First-principles data

amorphous MoO3 with 4.1 OH per nm² (a model of molybdenum's native oxide) versus amorphous SiO2 with 4.1 OH per nm², initial uptake of bis(cyclopentadienyl)dihydridomolybdenum with no inhibitor, precursor at 10 Pa by transition-state theory on r2SCAN+rVV10 (no better than guessing on published processes) (remark: this method missed its lab check on sticking probabilities; first steps on ideal surfaces, not a film's selectivity; one patch of a glass that a learned potential made; the limits are for a further step that takes 1 s or no time; the slab has a lower form; this approach missed its lab check on selectivity; uptake on SiO2 may be too high; uptake on oxidised Mo is rough) → lower bound on log10 of the oxidized Mo:SiO$_{2}$ uptake-rate ratio at 250 °C -7.0, lower bound on log10 of the oxidized Mo:SiO$_{2}$ uptake-rate ratio at 350 °C -6.3